PBEsol run on ScMnAu2 in P4/mmm (remark: not the ground state) finished: magnetization M = 0.91 Bohr magnetons per atom
HSE06 run on rhombohedral Cd4 Mg1 S4 Te1 in R3m finished: calculated minimum direct band gap = 0.835 eV